DFT results

compound; space group; system; functional; remark; calculated bandgap energy [eV]; lab value
Zr2Al3; Fdd2, orthorhombic; under biaxial strain of -3% in the (001) plane; HSE; -; 0.00; -
Al5Sb3Te3; Pmm2; -; DD-RSH-CAM; -; 1.44; -
GaSCl; Amm2; -0.75% biaxial strain in the (001) plane; r2SCAN+D3(BJ); -; 3.03; -
La2NiCuSi4; Amm2, orthorhombic; (001) biaxial strain, ε∥ = +2.4%, ε⊥ = 0; PBEsol+DMFT; -; 0.00; -
Ga7AlP4Sb4; R3m, rhombohedral; in the unit cell of Ga7AlP4As4; GGA-PBEsol; -; 0.00; -
ilmenite-type ZnGeO3; R-3; -; GW (G0W0@r2SCAN); -; 4.71; -
C20H16Br4FeS8Se8; P-1; -0.8% biaxial strain in the (010) plane; r2SCAN+D3(BJ); -; 0.00; -
CGe8Si3; P3m1, trigonal; -; HSE; -; 0.00; -
BeZn5S4Te2; P3m1, trigonal; -; HSEsol; -; 1.16; -
C18H14O2Se2; P-1, triclinic; under biaxial strain of +3% in the (001) plane; r2SCAN50; -; 3.81; -
Fe7Co2Al3; Cm; -; PBEsol+DMFT; -; 0.00; -
HF; Fm-3m, cubic; 1.5 GPa; HSE12; -; 5.75; -
BClBrI; P21/m, monoclinic; (010) biaxial strain, ε∥ = +1%, ε⊥ = 0; LDA; -; 3.26; -
SrHOF; P63mc; +1.5% shear strain between [1-100] and [11-20]; HSE; -; 6.46; -
Ti2Pt3S3Se7; P3m1, trigonal; 3 GPa; HSE06+D3(BJ); -; 0.00; -
RbHg2AlTe4; I222, orthorhombic; -; DSH; -; 2.15; -
ordered Ta0.5Nb0.5Pd3; P-6m2, hexagonal; under biaxial strain of -1% in the (11-20) plane; BEEF-vdW; -; 0.00; -
Cu2ZnCdGa2S6; P1, triclinic; under biaxial strain of -2.4% in the (001) plane; BEEF-vdW; -; 0.58; -
W2TaSe4Te2; P3m1, trigonal; in the unit cell of W2VSe4Te2; HSE; -; 0.00; -
C8H12N4; P-1, triclinic; 0.5 GPa; rVV10; -; 2.86; -
Lu2Br5; P21/m, monoclinic; +1.5% uniaxial strain parallel to [010]; rVV10; -; 0.00; -
S; C2/c, monoclinic; -; r2SCAN+D3(BJ); -; 2.11; S (Fddd): band gap 2.6 eV (300 K)
CoZn6Pd; P4/mmm, tetragonal; 5 GPa; LDA; -; 0.00; -
La2YMn4Sn4; Immm, orthorhombic; 2 GPa; r²SCAN; not the ground state; 0.00; -